First-principles data

As2In5P3 [I-4m2]
functional: PBEsol
remark: without LO-TO splitting
highest optical phonon frequency at Γ: 318 1/cm